Calculated properties

Q: What does PBEsol on HSE06 geometries give for a chlorine–titanium defect pair (Cl(C)–Ti(Si)) in 4H-SiC in P6₃mc (4H polytype, charge 0, spin 1/2, on the quasi-cubic site of C and the quasi-cubic site of Si, about Cs symmetry, nucleus: C with 3 Si at 1.84 to 1.87 Å and 1 Ti at 1.96 Å, 1.96 Å from the atom with the most spin) (remark: the ground state is unsure)?
A: The isotropic ¹³C hyperfine coupling a is -7.05 MHz, the axial ¹³C hyperfine coupling b (A∥ = a + 2b) is 0.61 MHz and the net spin on the atom (in its Voronoi cell) is -0.004 electrons.

Q: What does HSE06 hybrid DFT give for an aluminum–tin defect pair (Al(C)–Sn(C)) in cubic diamond (C) (charge 0, spin 1/2, about Cs symmetry, nucleus: C with 4 C at 1.50 to 1.55 Å, 4.33 Å from the atom with the most spin, mean of 2 alike)?
A: The isotropic ¹³C hyperfine coupling a is 17.3 MHz, the axial ¹³C hyperfine coupling b (A∥ = a + 2b) is 1.69 MHz, the net spin on the atom (in its Voronoi cell) is 0.016 electrons, the net s spin on the atom (in its PAW sphere) is 0.002 electrons and the net p spin on the atom (in its PAW sphere) is 0.007 electrons.